First-principles data

[PBE+D3(BJ)] ordered ZnTe0.75S0.25 (P-43m), (001) in-plane biaxial strain of -2.4%: calculated minimum vertical band gap = 1.053 eV
[RPBE] TaNb5C6 (P-6): density of states within about 0.4 eV of the Fermi energy = 0.541 states/eV per atom
[PBE] Cd3B2Pb3C2 (P-6m2), keeping the Cd3B2Ge3C2 lattice: average nearest-neighbour interatomic distance = 2.256 angstrom, avg. 1NN shell distance (Pb site) = 2.315 angstrom
[PBEsol] cubic PbZrO3 (Pm-3m): average nearest-neighbour interatomic distance = 2.238 angstrom, cell parameter a = 4.134 angstrom, Zr-site bond length averaged over the 6 nearest neighbours = 2.067 angstrom [measured: a = 4.15 Å (cubic, 573 K)]
[PBE] Ti2WAl5 (Pmm2), (001) in-plane biaxial strain of -2%: density of states within about 0.2 eV of the Fermi energy = 0.589 states/eV per atom
[PET-OMAD-S (machine-learned potential)] GeSi7 (Cmm2), at 4.5 GPa: lowest optical-branch frequency at the BZ center (negative for an imaginary mode) = 90.31 cm-1
[HSE06] baddeleyite-type TiO2, (001) in-plane biaxial strain of +1.6%: calculated minimum vertical band gap = 3.731 eV [measured: unstrained TiO2 (anatase, I41/amd): smallest direct gap = 3.5 eV]
[PBE+U] Cr2S3O9 (P6_3/m): net magnetization = 0.00 Bohr magnetons per atom
[PBE+D3(BJ)] ordered W0.5Mo0.5S2 (P-6m2), uniaxially strained by +1% along [1-100]: static dielectric constant ε_0 = 12.3
[HSE06+D3(BJ)] ordered Cd0.8Hg0.2S (Imm2), (001) in-plane biaxial strain of +2%: calculated minimum vertical band gap = 1.665 eV
[PBE] GeSi2C3 (P3m1): density ρ = 4.096 g cm⁻³, average nearest-neighbour interatomic distance = 1.911 angstrom, cell parameter a = 3.156 angstrom, unit-cell edge length c = 15.49 angstrom, Ge-site bond length averaged over the 4 nearest neighbours = 1.970 angstrom
[Stillinger-Weber (force field)] Hg2SSe (P3m1) (remark: without LO-TO splitting): top zone-centre optical mode = 339 cm-1